crystal & space group & system & theory & remark & result \\
\hline
rhombohedral perovskite LaGaO$_3$ & - & - & r2SCAN+D3(BJ)-ATM & - & m$_h$* (harmonic average over directions) 1.298 m₀ \\
orthorhombic LaAt$_3$ & Cmcm & - & r2SCAN+D3(BJ) & - & m$_h$* (harmonic average over directions) 0.459 m₀ \\
Sr2YAgSe4 & P2/m & - & PBEsol & - & m$_h$* (harmonic average over directions) 0.449 m₀; shear modulus (VRH average) 25.22 GPa; modulus of elasticity (Hill average) 65.75 GPa; highest zone-center phonon frequency of the computed cell 194.9 cm^-1; ν (Hill average) 0.303; polycrystalline longitudinal sound velocity 4.056 km/s \\
Ca2Pb4TeSe3S2 & Pmm2 & - & LDA & - & m$_h$* (harmonic average over directions) 0.137 m₀ \\
monoclinic Hf$_2$TiSnS$_8$ & C2/m & 2D slab, 2-layer & r²SCAN & - & m$_h$* (harmonic average over directions) 0.353 m₀ \\
trigonal AlGeTe$_3$ & P-31m & 2D slab, 1 monolayer & rVV10 & - & m$_h$* (harmonic average over directions) 0.233 m₀ \\
triclinic Cd$_4$HgSeTe$_4$ & P1 & - & r²SCAN & - & m$_h$* (harmonic average over directions) 0.162 m₀; excess enthalpy over a mechanical mixture of I-4 Cd$_5$SeTe$_4$ and I-4 Hg$_5$SeTe$_4$ 3.958 meV atom⁻¹ \\
MgZn3Si4N8 & C2 & - & r²SCAN & - & m$_h$* (harmonic average over directions) 1.541 m₀; excess enthalpy over a mechanical mixture of I-42d ZnSiN$_2$ and I-42d MgSiN$_2$ -1.889 meV atom⁻¹ \\
monoclinic Cd$_5$SSe$_2$Te$_2$ & Cm & - & PBEsol & - & m$_h$* (harmonic average over directions) 0.136 m₀; shear modulus (VRH average) 15.10 GPa; modulus of elasticity (Hill average) 41.04 GPa; ν (Hill average) 0.359; polycrystalline longitudinal sound velocity 3.489 km/s \\
SrBe2P2 & I4/mmm & - & PBEsol & doubtful & m$_h$* (harmonic average over directions) 0.191 m₀ \\
monoclinic Cs$_3$KAg$_2$SbAs & Pm & - & PBEsol & - & m$_h$* (harmonic average over directions) 1.625 m₀; shear modulus (VRH average) 6.95 GPa; modulus of elasticity (Hill average) 18.39 GPa; highest zone-center phonon frequency of the computed cell 217.7 cm^-1; excess enthalpy over a mechanical mixture of Pm Cs$_3$KAg$_2$Sb$_2$ and Pm Cs$_3$KAg$_2$As$_2$ -3.164 meV atom⁻¹; ν (Hill average) 0.324 \\
orange HgI$_2$ & I4$_1$/amd & 2D slab, 1 monolayer & rVV10 & - & m$_h$* (harmonic average over directions) 0.685 m₀ \\